Simulation summary

Task: estimate the transition-state theory on optB88-vdW//r²SCAN+rVV10 result for diethyl disulfide adsorbed on SiOCH, modeled as methylated amorphous SiO2 with 2.8 Si-CH3 and 1.4 OH per nm² (1.45 nm² cell, gas at 10 Pa) (remark: not checked against measurements; one patch of a glass that a learned potential made; the slab may have a lower form).
Answer: log10 θ_mol,eq (fractional, non-reactive) at 250 °C -4.6

Q: What does rev-vdW-DF2 give for atomic bromine adsorbed on the Si-terminated (112) surface of tetragonal MoSi2 with 7.3 preadsorbed silicon atoms per nm² (1.24 nm² cell) (remark: the surface itself rearranges; the layer rearranges into a lower form than its reference; the search may have missed a lower arrangement of the layer)?
A: The sum of net atomic Bader charges over the adsorbate is -0.64 e, the ΔWF on adsorption is 0.10 eV and the highest-frequency harmonic mode of the adsorbate is 182 cm^-1.